| Compound | Space group | Case | Theory | Remark | Result | experiment |
|---|---|---|---|---|---|---|
| orthorhombic InS | - | at 1 GPa | DFT-PBEsol | - | static relative permittivity 21.0 | - |
| Li<sub>4</sub>CaCdSi<sub>2</sub> | R-3m | - | PBE+rVV10L | - | density of states within about 0.2 eV of the Fermi energy 0.202 states/eV per atom | - |
| InSbSe<sub>3</sub> | - | 2D slab | DFT (r2SCAN) | doubtful: it includes the strain energy of another functional's geometry | E<sub>f</sub> -0.44 eV atom⁻¹ | - |
| TaS<sub>2</sub> | - | 2D slab, +2.4% biaxial strain in its plane | DFT-PBE | - | lowest zone-center optical phonon frequency (negative if imaginary) 203.9 cm⁻¹ | - |
| Ba<sub>3</sub>Sc<sub>2</sub>O<sub>6</sub> | I4/mmm | - | DFT-PBEsol | - | electron band mass 1.06 m_0 | - |
| Mg<sub>2</sub>Mn<sub>3</sub>AlTe<sub>8</sub> | R-3m | - | DFT-PBEsol | - | cell volume per atom 27.6 Å³/atom | - |
| ordered CdS<sub>0.8</sub>Te<sub>0.2</sub> | R3m | - | hybrid DFT (HSE06) | - | theoretical min. direct gap 0.626 eV | CdS0.8Te0.2 (alloy, wurtzite, P63mc): optical gap 2.0 eV (film, direct allowed transition, optical transmission) |
| ordered Sn<sub>0.75</sub>Si<sub>0.25</sub>O<sub>2</sub> | R-3 | +1.6% biaxial strain in the (0001) plane | DFT-PBEsol | doubtful | average electronic part of the relative permittivity 5.536; n<sub>∞</sub> (orientational average) 2.353 | - |
| ordered In<sub>0.5</sub>Ga<sub>0.5</sub>Se | P-6m2 | +0.8% biaxial strain in the (0001) plane | GLLB-SC | - | electron band mass 0.12 m_0 | - |
| Sm2NiAl6Ge4 | R-3m | - | DFT-PBE | - | E<sub>f</sub> -0.47 eV atom⁻¹ | - |
| Ga<sub>2</sub>B<sub>4</sub>N<sub>5</sub>As | P3m1 | at 1.5 GPa | PBE+D3(BJ) | - | cell volume per atom 10.4 Å³/atom | - |
| Zn<sub>3</sub>PbTe<sub>4</sub> | P6<sub>3</sub>mc | - | DFT-PBE | - | harmonic mean of the directional hole effective masses 0.555 m_0 | - |